DFT results

[MACE-MPA-0 (machine-learned potential)] tetragonal Al2PAs in P-4m2: second-order elastic constant C44 = 55.14 GPa, isotropic Poisson ratio (VRH) = 0.306, theoretical Vickers hardness (Hv, empirical model) = 6.174 GPa, polycrystalline longitudinal sound velocity = 6.954 km s⁻¹, isotropic aggregate VS = 3.677 km s⁻¹, elastic-constant Debye temperature TD = 437.1 K
[LDA] Sc2Ge2S5 in P-3m1: average volume per atom = 19.4 A^3/atom